Calculated properties

formula; case; method; remark; result
interfacial H in the Mo(110)/Ta-TaN(0001) coincidence interface (Ta-terminated TaN, WC structure type); one solute atom per 1.05 nm², matched at 15:14 surface cells, rotated by 0.4°, TaN strained by 1.4% and -0.7%; DFT (r2SCAN); "this method missed its lab check; an idealized interface, with no sites tried inside the TaN; the host has moments that may be an artifact"; "effect of solute on work of separation, per solute atom, Rice-Wang (positive = cohesion-enhancing, negative = embrittling), TaN-side fracture surface carrying the solute -1.25 eV; change in ideal work of separation per unit area on solute segregation, solute remaining on the TaN surface -0.19 J/m²"
interfacial fluorine interstitial in coincidence-matched CoSi₂(111)/Ru(0001) with the CoSi₂ slab terminated by Si; one solute atom per 0.86 nm², matched at 7:13 surface cells, rotated by 5.2°, Ru strained by 2% and 2%; DFT-PBEsol; "the same calculation in r2SCAN missed its lab check; an idealized interface, with no sites tried inside the Ru; the conductor would break within itself first"; Rice-Wang embrittlement energy per solute atom, signed negative for embrittlers and positive for cohesion enhancers, solute ending up on the Ru fracture surface -2.58 eV
interstitial C at the coincidence interface of Al-terminated θ-CuAl2(001) with TiN(001); one solute atom per 0.72 nm², matched at 1:4 surface cells, rotated by 0°, TiN strained by 0.3% and 0.3%; RPBE; "the same calculation in r2SCAN missed its lab check; an idealized interface, with no sites tried inside the TiN"; effect of solute on work of separation, per solute atom, Rice-Wang (positive = cohesion-enhancing, negative = embrittling), TiN-side fracture surface carrying the solute 0.81 eV
Sn on the Ti site at the (011) twin boundary in C54 TiSi₂; one solute atom per 1.13 nm², with a the shortest axis and c the longest; RPBE; "not checked against measurements; the fracture surfaces are metastable"; change in ideal work of separation per segregant atom, Rice-Wang thermodynamic model, segregant remaining at its as-fractured site (negative if embrittling) -3.00 eV
phosphorus impurity at the CSL Σ7 (21-30)[0001] symmetric tilt boundary in close-packed hexagonal ruthenium; one solute atom per 0.61 nm²; DFT-PBEsol; "only its sign in r2SCAN was checked against measurements; the host has moments that may be an artifact"; change in ideal work of separation per segregant atom, Rice-Wang thermodynamic model, segregant remaining at its as-fractured site (negative if embrittling) -0.94 eV
Ag at the Mo(110)/α-Al₂O₃(0001) coincidence interface with Al-terminated α-Al₂O₃; one solute atom per 0.77 nm², matched at 11:4 surface cells, rotated by 7.1°, Al2O3 strained by 2.4% and -3.9%; DFT-PBEsol; "the same calculation in r2SCAN missed its lab check; an idealized interface, with no sites tried inside the Al2O3; the cell's two interfaces act on each other across the thin layer"; Rice-Wang embrittlement energy per solute atom, signed negative for embrittlers and positive for cohesion enhancers, solute ending up on the Mo fracture surface -1.41 eV
H at the coincidence interface of Cu(111) with Si-terminated 3C-SiC(111); one solute atom per 0.72 nm², matched at 13:9 surface cells, rotated by 13.9°, SiC strained by -1.4% and -1.4%; RPBE; "the same calculation in r2SCAN missed its lab check; an idealized interface, with no sites tried inside the SiC; the conductor would break within itself first"; Rice-Wang embrittlement energy per solute atom, signed negative for embrittlers and positive for cohesion enhancers, solute ending up on the Cu fracture surface -0.50 eV
Mo-for-Rh substitution at the Σ5 (310)[001] symmetric tilt grain boundary in RhAl of CsCl type; one solute atom per 0.84 nm²; RPBE; not checked against measurements; change in ideal work of separation per segregant atom, Rice-Wang thermodynamic model, segregant remaining at its as-fractured site (negative if embrittling) 1.28 eV
fcc Ir Σ11 (113)[1-10] symmetric tilt grain boundary containing F solute; one solute atom per 0.86 nm²; DFT-PBEsol; only its sign in r2SCAN was checked against measurements; free-surface minus interface segregation energy per solute atom (Rice-Wang, negative = embrittling), with the most stable site on either fracture surface -4.01 eV
Cu substituting for Ni at the Σ9 (221)[1-10] symmetric tilt grain boundary in CsCl-type NiAl; one solute atom per 0.74 nm²; RPBE; "not checked against measurements; the cut leaves faces that lie above the crystal's plain ones"; free-surface minus interface segregation energy per solute atom (Rice-Wang, negative = embrittling), with the most stable site on either fracture surface -0.38 eV
Re-doped Σ11 (332)[1-10] symmetric tilt grain boundary in bcc Mo; one solute atom per 0.93 nm²; DFT (r2SCAN); only its sign was checked against measurements; "change in ideal work of separation per segregant atom, Rice-Wang thermodynamic model, segregant remaining at its as-fractured site (negative if embrittling) 0.74 eV; ΔW_sep (solute at its as-cleaved surface site) 0.13 J/m²"
Sb substituting for Si at the Σ5 (310)[001] symmetric tilt grain boundary in fluorite CoSi₂; one solute atom per 0.89 nm²; RPBE; "not checked against measurements; the host has moments that may be an artifact; the fracture surfaces are metastable"; free-surface minus interface segregation energy per solute atom (Rice-Wang, negative = embrittling), with the most stable site on either fracture surface -1.86 eV
Pd at the [001] Σ13 (320) symmetric tilt grain boundary in fcc Cu; one solute atom per 0.69 nm²; DFT (r2SCAN); only its sign was checked against measurements; "change in ideal work of separation per segregant atom, Rice-Wang thermodynamic model, segregant remaining at its as-fractured site (negative if embrittling) 0.31 eV; ΔW_sep (solute at its as-cleaved surface site) 0.07 J/m²"
C in an interstitial site at the Si-terminated 3C-SiC(111)/Si-terminated CoSi₂(111) coincidence boundary; one solute atom per 1.10 nm², matched at 9:13 surface cells, rotated by 13.9°, SiC strained by 1.5% and 1.5%; DFT-PBEsol; "the same calculation in r2SCAN missed its lab check; an idealized interface, with no sites tried inside the SiC; includes a transfer of charge that parted faces wouldn't have"; effect of solute on work of separation, per solute atom, Rice-Wang (positive = cohesion-enhancing, negative = embrittling), SiC-side fracture surface carrying the solute -0.13 eV
oxygen interstitial at the coincident-site interface joining RuAl(110) to the Ti-terminated TiN(111) face; one solute atom per 1.64 nm², matched at 13:21 surface cells, rotated by 11.3°, TiN strained by 1.7% and -1.2%; DFT (r2SCAN); "this method missed its lab check; an idealized interface, with no sites tried inside the TiN; the conductor would break within itself first"; "effect of solute on work of separation, per solute atom, Rice-Wang (positive = cohesion-enhancing, negative = embrittling), TiN-side fracture surface carrying the solute -2.32 eV; change in ideal work of separation per unit area on solute segregation, solute remaining on the TiN surface -0.23 J/m²"
interfacial P in the Cu(111)/N-TaN(0001) coincidence interface (N-terminated TaN, WC structure type); one solute atom per 0.66 nm², matched at 4:3 surface cells, rotated by 30°, TaN strained by -0.6% and -0.6%; DFT-PBEsol; "the same calculation in r2SCAN missed its lab check; an idealized interface, with no sites tried inside the TaN; the fracture surfaces are metastable"; effect of solute on work of separation, per solute atom, Rice-Wang (positive = cohesion-enhancing, negative = embrittling), TaN-side fracture surface carrying the solute -0.92 eV
Si-doped Ir(111)/bilayer graphene coincidence interface; one solute atom per 0.83 nm², matched at 13:16 surface cells, rotated by 13.9°, graphene strained by -0.5% and -0.5%; r²SCAN+rVV10; "the same calculation in r2SCAN missed its lab check; an idealized interface, with no sites tried inside the graphene"; "Rice-Wang work-of-separation change ΔW_sep per segregated atom ending up on the exposed graphene (positive if strengthening) 5.51 eV; change in the work of separation per area (solute on the graphene fracture surface) 1.07 J/m²"
H at the coincidence interface of Al(111) with Al2-terminated α-Al2O3(0001); one solute atom per 0.83 nm², matched at 3:1 surface cells, rotated by 30°, Al2O3 strained by 2.8% and 2.8%; DFT-PBEsol; "the same calculation in r2SCAN missed its lab check; an idealized interface, with no sites tried inside the Al2O3; the interface's composition is only metastable; the fracture surfaces are metastable; the conductor would break within itself first"; Rice-Wang embrittlement energy per solute atom, signed negative for embrittlers and positive for cohesion enhancers, solute ending up on the Al fracture surface 0.09 eV
Co at the coincidence interface of Ir(111) with N-terminated TiN(111); one solute atom per 1.02 nm², matched at 16:13 surface cells, rotated by 13.9°, TiN strained by 0.8% and 0.8%; DFT-PBEsol; "the same calculation in r2SCAN missed its lab check; an idealized interface, with no sites tried inside the TiN"; Rice-Wang embrittlement energy per solute atom, signed negative for embrittlers and positive for cohesion enhancers, solute ending up on the Ir fracture surface -0.82 eV
interfacial F in the Rh(111)/N-TaN(0001) coincidence interface (N-terminated TaN, WC structure type); one solute atom per 1.00 nm², matched at 16:13 surface cells, rotated by 13.9°, TaN strained by 1.5% and 1.5%; RPBE; "the same calculation in r2SCAN missed its lab check; an idealized interface, with no sites tried inside the TaN; the fracture surfaces are metastable"; effect of solute on work of separation, per solute atom, Rice-Wang (positive = cohesion-enhancing, negative = embrittling), TaN-side fracture surface carrying the solute -4.82 eV
In-segregated Mo(001)/TiN(001) coincidence interface; one solute atom per 0.79 nm², matched at 8:9 surface cells, rotated by 45°, TiN strained by -0.7% and -0.7%; DFT-PBEsol; "the same calculation in r2SCAN missed its lab check; an idealized interface, with no sites tried inside the TiN"; effect of solute on work of separation, per solute atom, Rice-Wang (positive = cohesion-enhancing, negative = embrittling), TiN-side fracture surface carrying the solute 1.29 eV
Cl at the coincidence-site interface formed by Ru(0001) and 3C-SiC(111) with Si termination; one solute atom per 0.76 nm², matched at 4:3 surface cells, rotated by 30°, SiC strained by 1.4% and 1.4%; RPBE; "the same calculation in r2SCAN missed its lab check; an idealized interface, with no sites tried inside the SiC; includes a transfer of charge that parted faces wouldn't have"; effect of solute on work of separation, per solute atom, Rice-Wang (positive = cohesion-enhancing, negative = embrittling), SiC-side fracture surface carrying the solute -5.14 eV
interstitial B at the coincidence interface of Al3Sc(111) with Ta-terminated WC-type TaN(0001); one solute atom per 0.87 nm², matched at 1:4 surface cells, rotated by 0°, TaN strained by -1.6% and -1.6%; DFT-PBEsol; "the same calculation in r2SCAN missed its lab check; an idealized interface, with no sites tried inside the TaN; the conductor would break within itself first"; effect of solute on work of separation, per solute atom, Rice-Wang (positive = cohesion-enhancing, negative = embrittling), TaN-side fracture surface carrying the solute -0.09 eV
silicon at the coincidence-lattice interface between Mo(110) and the N-terminated (000-1) face of wurtzite-structure AlN; one solute atom per 0.84 nm², matched at 6:5 surface cells, rotated by 19.5°, AlN strained by 1.4% and -0.6%; RPBE; "the same calculation in r2SCAN missed its lab check; an idealized interface, with no sites tried inside the AlN"; Rice-Wang embrittlement energy per solute atom, signed negative for embrittlers and positive for cohesion enhancers, solute ending up on the Mo fracture surface -0.59 eV